At the r2SCAN+rVV10 level, the band of the skeletal bend at CH bonded to two C and Hf (the lower in wavenumber of 2 such; one mode per cell) at the reacting site after the step O-H* + Hf(MeCp)2Me(OMe) → O-Hf(MeCp)2(OMe)* + CH4 on (0001)-oriented α-Al2O3 with a hydroxylated surface (15.3 bridging OH sites/nm²) (1.4 nm² cell) (remark: the product may have lower forms) shows a portion of the band attributable to the stated motion of 69 %.
According to r2SCAN meta-GGA, Zn substituting for Ti at the (011) twin boundary in C54 TiSi2 (3.53 solute atoms per nm², with a the shortest axis and c the longest) has a minimum Zn–Si separation of 2.69 angstrom, a minimum Zn–Ti separation of 3.00 angstrom, a zinc solute charge by Bader partitioning of 0.34 e and a change in grain boundary normal expansion with respect to the clean boundary of 0.02 angstrom.